DFT results

Compound, System, Theory, Remark, Result
elementary step CH3CHC(O)CHCHCHC* + O* → CH2CHC(O)CHCHCHC* + OH* on Rh(111), -, RPBE//rev-vdW-DF2, not checked against measurements, reaction energy (each species adsorbed separately) 0.37 eV
Si(001) 2x1 (rest of the surface covered with H), "reaction F* + H* → HF(g) (recombinative desorption) at the two atoms of one dimer (Si-F and Ge-H), simulation cell of area 2.36 nm²", r2SCAN+rVV10, not checked against measurements, "reaction energy (to the separated products) 2.87 eV; reaction energy (to the adsorbed products, before desorption) 2.53 eV; desorption energy of the gaseous product 0.34 eV"